Computed values

r²SCAN gives the (010) facet of orthorhombic TaNb₂W₂Mo in Amm2 (9.0 Å film) a density of states within about 0.2 eV of the Fermi level of 0.821 states/eV per atom.
HSE predicts that P on the N site (PN) (site 2 of 5) in orthorhombic ordered Zr₀.₃₇₅Ti₀.₆₂₅N in F222 (1 in 16) has a density of states within about 0.4 eV of the Fermi level of 0.324 states/eV per atom.
r²SCAN gives Sr on the La site (SrLa) (7-fold site) in monoclinic La₂SiO₅ (1 in 8) a net spin moment of the cell of 1 μB and a largest spin moment on one atom of 0.464 μB.
r²SCAN gives the (0001) facet of rhombohedral Ca₄Pd₂Au in R-3m (8.1 Å film) a mean distance to the nearest neighbour of 3.016 Å, a distance between the film's outermost nuclei of 6.193 Å and a shortest distance between two atoms of 2.965 Å.